DFT results

When PdPtGe(100) surface (I4̄m2, #119) (d_slab = 7.9 Å) is calculated with PBEsol, the surface formation energy is 1.45 J/m^2. We ran PBEsol on TaPt(101) surface (P4/mmm, #123) (d_slab = 18.4 Å) and found that its surface formation energy is 2.50 J/m^2. We ran r2SCAN on TiSi2-type titanium digermanide(110) surface (d_slab = 8.6 Å) and found that its surface formation energy is 1.66 J/m^2. When TiMo₃(010) surface (Immm, #71) (d_slab = 4.4 Å) is calculated with PBEsol, the surface formation energy is 2.87 J/m^2.